crystal; symmetry; case; functional; density of states within about 0.4 eV of the Fermi energy [states/eV per atom]
Hf₃SnN₂; P6₃/mmc, #194; V(Sn)⁰ center, 36-atom cell; GGA-PBEsol; 0.391